According to r2SCAN, Rb2CdCr2O8·2H2O (P-1) has an average Bader charge of Rb of 0.90 e, an average Bader charge of Cd of 1.44 e, an average Bader charge of Cr of 2.19 e, an average Bader charge of O of -1.01 e and an average Bader charge of H of 0.63 e. At the r2SCAN+rVV10 level, BaLaPd2Sb2 (P-3m1) shows an average Bader charge of Ba of 1.32 e, an average Bader charge of La of 1.65 e, an average Bader charge of Pd of -0.78 e and an average Bader charge of Sb of -0.70 e. According to r2SCAN, SrRuO3 (SRO) (P63mc) has an average Bader charge of Sr of 1.67 e, an average Bader charge of Ru of 1.65 e and an average Bader charge of O of -1.11 e. At the r2SCAN+U level, CuPtF6 (Cc) shows an average Bader charge of Cu of 1.51 e, an average Bader charge of Pt of 2.06 e and an average Bader charge of F of -0.60 e. According to r2SCAN, CePt2Si2 (P4/nmm) has an average Bader charge of Ce of 1.63 e, an average Bader charge of Pt of -1.64 e and an average Bader charge of Si of 0.83 e. At the r2SCAN+U+rVV10 level, Fe2IrCl8 (Cm) shows an average Bader charge of Fe of 1.44 e, an average Bader charge of Ir of 1.05 e and an average Bader charge of Cl of -0.49 e. According to r2SCAN+rVV10, Y4CTe2 (C2/m) has an average Bader charge of Y of 1.40 e, an average Bader charge of C of -2.40 e and an average Bader charge of Te of -1.61 e. According to r2SCAN, BaRh3In2 (P6/mmm) has an average Bader charge of Ba of 1.25 e, an average Bader charge of Rh of -0.69 e and an average Bader charge of In of 0.41 e. At the r2SCAN+U level, MgMnTaO6 (P42nm) shows an average Bader charge of Mg of 1.77 e, an average Bader charge of Mn of 2.09 e, an average Bader charge of Ta of 3.03 e and an average Bader charge of O of -1.15 e. At the r2SCAN level, Cs3HSe2O8 phase III shows an average Bader charge of Cs of 0.91 e, an average Bader charge of H of 0.64 e, an average Bader charge of Se of 2.92 e and an average Bader charge of O of -1.15 e. At the r2SCAN level, NbAuZn2 (P4/mmm) shows an average Bader charge of Nb of 0.58 e, an average Bader charge of Au of -0.57 e and an average Bader charge of Zn of -0.01 e. According to r2SCAN, LaAlS3 (Pna21) has an average Bader charge of La of 1.99 e, an average Bader charge of Al of 2.35 e and an average Bader charge of S of -1.45 e. According to r2SCAN, ScRu2SiC (Cmcm) has an average Bader charge of Sc of 1.75 e, an average Bader charge of Ru of -0.49 e, an average Bader charge of Si of 0.43 e and an average Bader charge of C of -1.21 e. At the r2SCAN level, YAu2Zn (R-3m) shows an average Bader charge of Y of 1.83 e, an average Bader charge of Au of -1.09 e and an average Bader charge of Zn of 0.36 e. According to r2SCAN, Li2CeSe3 (C2/m) has an average Bader charge of Li of 0.91 e, an average Bader charge of Ce of 1.85 e and an average Bader charge of Se of -1.22 e. According to r2SCAN+U, TlCrPuO6 (P-31c) has an average Bader charge of Tl of 1.73 e, an average Bader charge of Cr of 1.91 e, an average Bader charge of Pu of 2.65 e and an average Bader charge of O of -1.05 e. According to r2SCAN, Mg3Au2Ge (P4/mmm) has an average Bader charge of Mg of 1.61 e, an average Bader charge of Au of -1.70 e and an average Bader charge of Ge of -1.43 e. At the r2SCAN+rVV10 level, C8H9NO (P-1) shows an average Bader charge of C of 0.21 e, an average Bader charge of H of 0.10 e, an average Bader charge of O of -1.25 e and an average Bader charge of N of -1.38 e. At the r2SCAN level, LiTlTcF6 (P-31c) shows an average Bader charge of Li of 0.92 e, an average Bader charge of Tl of 0.94 e, an average Bader charge of Tc of 2.40 e and an average Bader charge of F of -0.71 e. According to r2SCAN+rVV10, SrY2Se4 (Cmcm) has an average Bader charge of Sr of 1.53 e, an average Bader charge of Y of 1.97 e and an average Bader charge of Se of -1.37 e. According to r2SCAN, HfTa2Cr8Al (P3m1) has an average Bader charge of Hf of 1.32 e, an average Bader charge of Ta of 0.61 e, an average Bader charge of Cr of -0.43 e and an average Bader charge of Al of 0.94 e. According to r2SCAN, Mg4Ni3Sn8 (P-4m2) has an average Bader charge of Mg of 1.56 e, an average Bader charge of Ni of -0.93 e and an average Bader charge of Sn of -0.43 e. At the r2SCAN level, Sc2VRu5B2 (P4/mbm) shows an average Bader charge of Sc of 1.58 e, an average Bader charge of V of 1.06 e, an average Bader charge of Ru of -0.71 e and an average Bader charge of B of -0.34 e. At the r2SCAN level, Sc4BiAs2 (Cmcm) shows an average Bader charge of Sc of 1.42 e, an average Bader charge of Bi of -1.75 e and an average Bader charge of As of -1.96 e.